First-principles data

HfPd₆Al [#65], Cmmm order / HSE (remark: doubtful: it includes the strain energy of another functional's geometry) / ΔH_f -0.92 eV atom⁻¹
CrNiGe [#194] / GGA-PBEsol (remark: not the ground state) / density of states N(E) averaged over approximately E_F ± 0.2 eV 0.764 states/eV per atom / DOS spin polarization near E_F -1.75 % / maximum spin magnetic moment on a single atom 1.709 μB / E_MAE (easy axis > 0) 0.008 meV/atom / magnetocrystalline anisotropy energy density (positive for an easy axis) 0.104 MJ/m³ / M_orb for the most magnetic atomic species -0.009 μB